Computed values

Task: estimate the DFT-PBEsol result for Cu diffusion along the coincidence interface of Ru(0001) with N-terminated WC-type TaN(0001) (16:13 lattice match, 13.9° rotation, strains of 2.2% and 2.2% in TaN) (remark: the same calculation in r2SCAN missed its lab check; an idealized interface).
Answer: energy difference between substitutional Cu and the most stable state of Cu there 0.00 eV

Task: estimate the DFT-r2SCAN result for Cu transport along the (11-22)/[1-100] symmetric tilt grain boundary in hexagonal close-packed Ru (remark: this method missed its lab check).
Answer: energy difference between substitutional Cu and the most stable state of Cu there 0.00 eV and energy of the Cu–vacancy complex on Ru sites above the most stable Cu configuration there 2.15 eV